Simulation summary

[HSE] C8H6Br2CdN4 (Cmcm): computed layer band gap = 1.51 eV
[CCSD(T) embedded in RPA+] rutile TiO2, diffusion of interstitial Ag, 1+ charge state (remark: this method missed its lab check): migration barrier (along [0 0 1]) = 0.37 eV
[r²SCAN+rVV10 with HSE06 band edges] Ba2GeSb4S10 (P42/mbc), interstitial H, in the growth that favours it most (remark: further charges may be stable): formation energy with Fermi level at valence band top (charge +1) = -0.12 eV, formation energy with Fermi level at valence band top (charge -1) = 2.71 eV
[r²SCAN] Ag2NiCr2S6(11-1) surface (C2/m), S-terminated, with AgCr beneath, from the bulk band edges: electron affinity = 5.68 eV
[HSE] Cu3Fe4V6O24(01-1) surface (P1), O-terminated, with a half-occupied layer of Cu2O2 and VO beneath, from the bulk band edges: electron affinity = 4.64 eV
[r²SCAN with HSE06 band edges] pyrite-type CdS2 (Pa-3), As on S's site, in the growth that favours it most (remark: further charges may be stable): formation energy with Fermi level in mid gap = 1.10 eV
[r²SCAN] Hf2Pd2InBi(001) surface (I-42d), terminated by a half-occupied layer of Pd, with Hf2InBi beneath: surface energy = 1.61 J/m²
[r²SCAN] Sr2Al(20-1) surface (C2/m), Sr-terminated, with Sr beneath: outer atoms move out from slab middle (Sr) = -0.30 Å
[r²SCAN+U] MgZnCoF6(10-12) surface (P-31c), terminated by 2 F, with 2 F and ZnCo beneath: outer atoms move out from slab middle (F) = -0.06 Å
[r²SCAN+rVV10] Mg2Ga2Se3S2 (P-3m1), (0001) surface, ending in Se over Ga, from the bulk band edges: ionization potential = 5.13 eV
[r²SCAN] TbV4Fe8(101) surface (I4/mmm), V-terminated, with 4 Fe beneath and, on the other side, Fe-terminated, with TbV2Fe2 beneath: mean surface energy = 2.40 J/m², mean tensile surface stress averaged over directions = 0.9 N/m
[r²SCAN] kieserite-type ZnSeO4·H2O(111) surface, H-terminated, with H, O, O and O beneath, from the bulk band edges: ionization potential = 7.92 eV
[r²SCAN] Cs2TcF6(01-11) surface (P-3m1), terminated by 2 F, with F beneath, from the bulk band edges: ionization potential = 6.33 eV
[r²SCAN] ErTiGe(100) surface (P4/nmm), ErTiGe-terminated, with ErTiGe beneath: work function = 3.57 eV
[r²SCAN] zinc-blende ZnTe, diffusion of interstitial In, 3+ charge state (remark: In r2SCAN a form with the displaced host atom further from the guest, or the host further rearranged, lies up to 0.9 eV below the lowest compact form; this method missed its lab check): migration barrier (in all three dimensions) = 0.57 eV
[r²SCAN+U] PbCrO(BO3) (Pnma), (101) surface plane, O-terminated, with B, Pb, 2 O, Pb and O beneath, from the bulk band edges: electron affinity = 3.39 eV